When the initial uptake of BCl3 with no inhibitor on bare (100)-oriented Si substrate with p(2×2)-ordered buckled dimers vs. an a-SiO2 substrate with 4.1 surface OH groups/nm² (precursor at 10 Pa) is calculated with transition-state theory on rev-vdW-DF2//r2SCAN+rVV10 (no better than guessing on published processes) (remark: this method missed its lab check on sticking probabilities; first steps on ideal surfaces, not a film's selectivity; one patch of a glass that a learned potential made; the limits are for a further step that takes 1 s or no time; the slab has a lower form; this approach missed its lab check on selectivity; uptake on bare Si may be too high), the lower limit of the log10 uptake rate ratio (bare Si/SiO2) at 500 °C is -1.0, the lower limit of the log10 uptake rate ratio (bare Si/SiO2) at 600 °C is -2.3, the upper bound of log₁₀ of the uptake rate on bare silicon relative to SiO2 at 500 °C is 1.7 and the upper bound of log₁₀ of the uptake rate on bare silicon relative to SiO2 at 600 °C is 1.9.